Task: estimate the r2SCAN+rVV10 result for a surface O atom (bonded to 3 Mg, and to Ti of the adsorbate; 0.4 Å above the adsorbate-free surface's top heavy atom) beside intact adsorbed TiCl4 on (111) facet of MgO, hydroxylated to 13.1 bridging OH per nm² (coverage 1.09 per nm²) (remark: a bond of the surface opens).
Answer: shortest bond length O-Mg 2.20 Å, longest bond length O-Mg 2.28 Å and bond length O-Ti (to the adsorbate) 1.75 Å